Computed values

Formula	Space group	System	Theory	Remark	Result
Cs3SeO4F	No. 215	same cell size and shape as Cs3TeO4F	SevenNet-0 (machine-learned potential)	-	minimum optical phonon frequency ω_min at the Γ point (imaginary modes negative) 28.82 1/cm
TaMoN	No. 129	-	DFT-LDA	-	ΔEf -1.1 eV/atom
tungsten diarsenide	No. 12	uniaxially strained by +3% along [010]	r2SCAN meta-GGA	-	minimum optical phonon frequency ω_min at the Γ point (imaginary modes negative) 120.4 1/cm
Mo2Ge	No. 129	-	PET-MAD-S 1.6 (machine-learned potential)	without LO-TO splitting	highest phonon wavenumber at q = 0 (without LO–TO splitting) 265 1/cm
Cd3ZnO4	No. 65	-	DFT (PBEsol)	without LO-TO splitting	highest phonon wavenumber at q = 0 (without LO–TO splitting) 479 1/cm
Mg2AuGaSe4	I-42m	at 8 GPa	HSE06 hybrid DFT	-	minimum optical phonon frequency ω_min at the Γ point (imaginary modes negative) -28.98 1/cm
W2RuPt	No. 139	-	vdW-DF3-opt1	-	ΔEf -0.2 eV/atom
AlB2N3	P3m1	+1% biaxial strain in the (11-20) plane	GW (G0W0 from r2SCAN)	-	calculated Eg 4.7 eV